Calculated properties

CdSnGe2O6 in R3, on the lattice of MgSnGe2O6; HSE06; calculated electronic band gap 2.7 eV
t-HfO2; DD-r2SCANH+SOC; calculated smallest direct gap 7.221 eV; vs experimental value: HfO2 (phase not stated): smallest direct gap 5.9 eV
Ti2TaNbGe2 in P-4m2; PET-MAD-S 1.6 (machine-learned potential) (remark: without LO-TO splitting); maximum zone-center phonon frequency (no LO-TO splitting) 276 1/cm
Ga2Al3O8 in C2/m, -1% biaxial strain parallel to (010); r2SCAN; calculated electronic band gap 0.0 eV
CaPdAl6 in P4/mmm, -2.4% biaxial strain in the (001) plane; vdW-DF-cx (remark: doubtful); energy relative to the unstrained structure 6.646 meV/atom
YScIn2N4 in P2/m; PBEsol; low-frequency dielectric constant 48
MgLaAuGe2 in I-4m2; r2SCAN; bulk resistivity at room temperature 94 μΩ·cm
Sc2AuCu in Fm-3m; SCAN; D(E) averaged from about 0.2 eV below to about 0.2 eV above E_F 0.578 states/eV per atom; average Fermi velocity 5.135 10⁵ m/s
Ga3Al3P4Bi2 in Pmm2; PBEsol; Debye temperature derived from elastic moduli 315.9 K
KB3S5 in P1, +2.4% strain along the [010] axis, no transverse cell relaxation; HSE06; calculated smallest direct gap 3.655 eV; energy relative to the unstrained structure 5.028 meV/atom; longitudinal stress in uniaxial tension (+) or compression (−) 3.065 GPa
ScCu3Al2O6 in P-3m1; PBEsol; enthalpy of formation -2.2 eV per atom
PtZn2 in P-3m1; AM05; calculated electronic band gap 0.0 eV
AgPdP in F-43m; HSE06; D(E) averaged from about 0.2 eV below to about 0.2 eV above E_F 0.428 states/eV per atom; average Fermi velocity 9.280 10⁵ m/s
cubic perovskite CsMgCl3 in Pm-3m; SevenNet-0 (machine-learned potential); enthalpy of formation -2.0 eV per atom
Zr2CrMnFe2 in C2/m; PBEsol; enthalpy of formation -0.2 eV per atom
NbV3Au2 in P-1; PBEsol; bulk modulus 189 GPa
In4S2Te3Se in P1, +1% biaxial strain in the (010) plane; r2SCAN; volume per atom 33 Å³/atom
zincblende CdSe, +3% strain along the [111] axis, no transverse cell relaxation; HSE06; calculated electronic band gap 1.4 eV; vs experimental value: unstrained CdSe (sphalerite, F-43m): band gap 1.7 eV (300 K, direct)
Ir2Ni in Immm; HSE06; D(E) averaged from about 0.2 eV below to about 0.2 eV above E_F 0.751 states/eV per atom; average Fermi velocity 5.506 10⁵ m/s
ZrSiC2 in Pmn21; PBEsol; volume per atom 11 Å³/atom
Ti2Ge3C5 in P3m1; PET-MAD-S 1.6 (machine-learned potential) (remark: without LO-TO splitting); maximum zone-center phonon frequency (no LO-TO splitting) 755 1/cm
SrInGaSnO6 in R3, at the lattice parameters of SrAlInSnO6; PBEsol; lowest optical phonon frequency at Γ (imaginary shown as negative) 129.6 1/cm; ε_∞ (isotropic average) 4.488; static refractive index n(0) averaged over directions 2.119; Δn (n_e − n_o) -0.029
SrCuAgPbSSe3 in P1; PBEsol (remark: without LO-TO splitting); maximum zone-center phonon frequency (no LO-TO splitting) 317 1/cm
Sb2SnSe5 in P1, -1.6% biaxial strain parallel to (001); r2SCAN+D3(BJ); longest Sn–X distance (X = first-shell neighbor) 2.564 Å; strain perpendicular to the (001) plane 1.198 %